interstitial H near the interface of nitrided SiO2 on Si0.75Ge0.25(110) strained to Si, 9.5-Å depth in Si0.75Ge0.25 relative to interface 1, 2 Si first neighbours at q = +1 versus 1 at q = -1 / HSE06 hybrid DFT (remark: one site in one model; this method missed its lab check) / isotropic Si-29 hyperfine coupling of the atom with the most spin (charge state 0): -137.8 MHz
germanium vacancy close to the interface between SiO2 and Si0.5Ge0.5(001) strained to the Si lattice constant, at a depth of 4.9 Å in the Si0.5Ge0.5 from interface 1, with 2 Ge + 2 Si as nearest neighbors / HSE06 hybrid DFT (remark: one site in one model; this method missed its lab check) / isotropic Si-29 hyperfine coupling of the atom with the most spin (charge state +1): -297.1 MHz
near-interface O vacancy in polar-face SiO2/4H-SiC interface model 3, 3.8 Å inside the amorphous SiO2 layer from interface 1, which it forms with the Si face ((0001)) of 4H-SiC, at a site with 2 bonds to Si / HSE06 hybrid DFT (remark: one site in one model; the carrier is trapped on other atoms nearby; its rebonding leaves an atom further out short of a bond; this method missed its lab check) / isotropic Si-29 hyperfine coupling of the atom with the most spin (charge state +1): -959.1 MHz